rhombohedral Ba4 Nb2 O12 Te1 (space group R3m, rhombohedral), mobile electrons
functional: HSE06 + spin-orbit coupling
maximum power factor per unit relaxation time (PF/τ) at 300 K: 22 ×10¹⁰ W/(m K² s)
maximum power factor per unit relaxation time (PF/τ) at 600 K: 35 ×10¹⁰ W/(m K² s)
maximum power factor per unit relaxation time (PF/τ) at 900 K: 42 ×10¹⁰ W/(m K² s)

monoclinic O6 Pb1 Se2 (space group P2₁/c, monoclinic), mobile electrons
functional: r²SCAN + spin-orbit coupling
maximum power factor per unit relaxation time (PF/τ) at 300 K: 8.8 ×10¹⁰ W/(m K² s)
maximum power factor per unit relaxation time (PF/τ) at 600 K: 23 ×10¹⁰ W/(m K² s)
maximum power factor per unit relaxation time (PF/τ) at 900 K: 37 ×10¹⁰ W/(m K² s)

ZnWN2 (space group P63/mmc), electrons
functional: HSE06 + spin-orbit coupling
maximum power factor per unit relaxation time (PF/τ) at 300 K: 17 ×10¹⁰ W/(m K² s)
maximum power factor per unit relaxation time (PF/τ) at 600 K: 47 ×10¹⁰ W/(m K² s)
maximum power factor per unit relaxation time (PF/τ) at 900 K: 82 ×10¹⁰ W/(m K² s)

pyrochlore Ca₂Ta₂O₇, mobile electrons
functional: HSE06 + spin-orbit coupling
maximum power factor per unit relaxation time (PF/τ) at 300 K: 9.1 ×10¹⁰ W/(m K² s)
maximum power factor per unit relaxation time (PF/τ) at 600 K: 20 ×10¹⁰ W/(m K² s)
maximum power factor per unit relaxation time (PF/τ) at 900 K: 24 ×10¹⁰ W/(m K² s)

cubic Au1 In5 S8 (space group F4̄3m, cubic), mobile electrons
functional: HSE06 + spin-orbit coupling
maximum power factor per unit relaxation time (PF/τ) at 300 K: 1.4 ×10¹⁰ W/(m K² s)
maximum power factor per unit relaxation time (PF/τ) at 600 K: 3.8 ×10¹⁰ W/(m K² s)
maximum power factor per unit relaxation time (PF/τ) at 900 K: 6.8 ×10¹⁰ W/(m K² s)

orthorhombic O2 Si1 (space group Ibam, orthorhombic), holes in the valence band
functional: r²SCAN + spin-orbit coupling
maximum power factor per unit relaxation time (PF/τ) at 300 K: 20 ×10¹⁰ W/(m K² s)
maximum power factor per unit relaxation time (PF/τ) at 600 K: 27 ×10¹⁰ W/(m K² s)
maximum power factor per unit relaxation time (PF/τ) at 900 K: 27 ×10¹⁰ W/(m K² s)

γ-TeO2 (space group P212121), holes
functional: r²SCAN + spin-orbit coupling
maximum power factor per unit relaxation time (PF/τ) at 300 K: 12 ×10¹⁰ W/(m K² s)
maximum power factor per unit relaxation time (PF/τ) at 600 K: 25 ×10¹⁰ W/(m K² s)
maximum power factor per unit relaxation time (PF/τ) at 900 K: 32 ×10¹⁰ W/(m K² s)

La3ScO6 (space group R-3), electrons
functional: HSE06 + spin-orbit coupling
maximum power factor per unit relaxation time (PF/τ) at 300 K: 16 ×10¹⁰ W/(m K² s)
maximum power factor per unit relaxation time (PF/τ) at 600 K: 27 ×10¹⁰ W/(m K² s)
maximum power factor per unit relaxation time (PF/τ) at 900 K: 35 ×10¹⁰ W/(m K² s)

alpha-quartz BeF₂ (space group P3₁21, trigonal), mobile electrons
functional: r²SCAN + spin-orbit coupling
maximum power factor per unit relaxation time (PF/τ) at 300 K: 3.4 ×10¹⁰ W/(m K² s)
maximum power factor per unit relaxation time (PF/τ) at 600 K: 9.5 ×10¹⁰ W/(m K² s)
maximum power factor per unit relaxation time (PF/τ) at 900 K: 17 ×10¹⁰ W/(m K² s)

monoclinic S3 Sc2 (space group C2/c, monoclinic), holes in the valence band
functional: HSE06 + spin-orbit coupling
peak τ-scaled power factor σS²/τ at 300 K under the constraint abs(S) ≥ 100 μV K⁻¹: 5.3 ×10¹⁰ W/(m K² s)

rhombohedral In1 Na1 S2 (space group R3̄m, rhombohedral), mobile electrons
functional: r²SCAN + spin-orbit coupling
maximum power factor per unit relaxation time (PF/τ) at 300 K: 8.9 ×10¹⁰ W/(m K² s)
maximum power factor per unit relaxation time (PF/τ) at 600 K: 25 ×10¹⁰ W/(m K² s)
maximum power factor per unit relaxation time (PF/τ) at 900 K: 46 ×10¹⁰ W/(m K² s)

MgSn2O5 (space group Cmcm), holes
functional: r²SCAN + spin-orbit coupling
maximum power factor per unit relaxation time (PF/τ) at 300 K: 21 ×10¹⁰ W/(m K² s)
maximum power factor per unit relaxation time (PF/τ) at 600 K: 32 ×10¹⁰ W/(m K² s)
maximum power factor per unit relaxation time (PF/τ) at 900 K: 36 ×10¹⁰ W/(m K² s)